Simulation summary

Formula; System; Functional; Remark; Arrhenius activation energy for product desorption into the gas phase at 250 °C [eV]; Decadic logarithm of the rate constant for release of the gaseous product from the surface in s⁻¹ at 250 °C
a-SiO₂ (4.1 OH/nm²); "reaction O-H* + Ru(EtCp)2 → O-Ru(EtCp)* + EtCpH (Ru(EtCp)2 = bis(ethylcyclopentadienyl)ruthenium) at a full inhibitor layer of butyl(dimethylamino)dimethylsilane (bound by SiMe2(nBu)(NMe2) + H* → SiC6H15* + C2H7N; 2.1 per nm²), less one molecule per cell,, supercell area 1.45 nm², p_gas = 10 Pa"; transition-state theory on rev-vdW-DF2//r2SCAN+rVV10; "not checked against measurements; one patch of a glass that a learned potential made; the separated products may be too high; the slab has a lower form; with estimated vibrations"; 1.22; 5.1